First-principles data

| crystal | symmetry | theory | remark | highest zone-center phonon frequency [cm⁻¹] |
|---|---|---|---|---|
| lithium metastannate | Cmc2₁, no. 36 | GGA-PBEsol | without LO-TO splitting | 678 |